diamond cubic Si (Fd-3m), N on Si's site next to a vacancy of Si, charge 0, Cs symmetry, local vibrational mode: the highest of 2
functional: RPBE at r2SCAN's lattice
harmonic vibrational frequency (64-site supercell, single k-point): 652 cm-1